{"compound": "Hf₂Ti₂C₃N", "space_group": "No. 166", "system": "under biaxial strain of -1% in the (0001) plane", "method": "PBEsol", "lattice constant a [Å]": 3.116, "lattice constant c [Å]": 30.66, "density [g/cm³]": 9.713, "mean distance to the nearest neighbour [Å]": 2.194, "shortest distance from Hf to its first shell of neighbours [Å]": 2.203, "longest distance from Hf to its first shell of neighbours [Å]": 2.269}